First-principles data

crystal; theory; remark; result
vanadium on W's site in free-standing monolayer WS2 (2H) under 4% biaxial tension; r2SCAN+rVV10; not checked against measurements; neutral formation energy from bcc V and bcc W -0.35 eV
an adatom of C on free-standing monolayer 2H-MoS2; r2SCAN+rVV10; "the same atoms are lower as another defect; not checked against measurements"; formation energy when neutral (from graphite) 5.43 eV